First-principles data

Crystal  Space group  Theory  Result
orthorhombic Li₃AtCl₂  Imm2, no. 44  r2SCAN meta-GGA  electron mass (along c) 0.37 m_e; electron mass (along b) 0.43 m_e; electron mass (along a) 0.45 m_e
orthorhombic BaSrMgS₃ (barium strontium magnesium sulfide)  Pnma, no. 62  r²SCAN+rVV10  electron mass (along b) 0.37 m_e; electron mass (along a) 0.48 m_e; electron mass (along c) 0.68 m_e